DFT results

r²SCAN+D3(BJ) run on Te2As2S (space group C2/m) finished: shear modulus (Hill average) = 23.55 GPa, Young's modulus (Hill average) = 58.15 GPa, Poisson's ratio (Hill average) = 0.234